transition-state theory on optB88-vdW//r²SCAN+rVV10 gives the reaction O-H* + MoCl5 → O-MoCl4* + HCl at a full inhibitor layer of butylphosphonic acid (bound by BuPO3H2 + OH* → PC4H10O3* + H2O; 3.4 per nm²), less one molecule per cell, on amorphous TiO2 with 4.1 OH per nm² (1.46 nm² cell, gas at 10 Pa) (remark: not checked against measurements; from a constrained structure, not a true saddle; one patch of a glass that a learned potential made; the reference layer relaxed to a lower form; with estimated vibrations) a log10 of the site-normalised net rate (s⁻¹) at 250 °C, parallel reactions not considered of -8.1, a log10 of the site-normalised net rate (s⁻¹) at 400 °C, parallel reactions not considered of -6.6 and a log10 of the site-normalised net rate (s⁻¹) at 550 °C, parallel reactions not considered of -5.7.
transition-state theory on r²SCAN+rVV10 gives the reaction C5H13O2Si* → C3H7* + C2H6O2Si* at a full inhibitor layer of trimethoxy(propyl)silane (bound by Si(nPr)(OMe)3 → SiC5H13O2* + CH3O*; 1.3 per nm²) on clean TiSi2(001) with the C54 structure (1.57 nm² supercell) (remark: this method missed its lab check on layers' densities and losses; other bonds change too; the product can fall back, so it assumes a further step that takes 1 s; the products may lie far above their lowest places; the slab has a lower form) a log10 of the site-normalised net rate (s⁻¹) at 150 °C, parallel reactions not considered of -11.1, a log10 of the site-normalised net rate (s⁻¹) at 250 °C, parallel reactions not considered of -9.0, a log10 of the site-normalised net rate (s⁻¹) at 350 °C, parallel reactions not considered of -7.5 and a log10 of the site-normalised net rate (s⁻¹) at 450 °C, parallel reactions not considered of -6.5.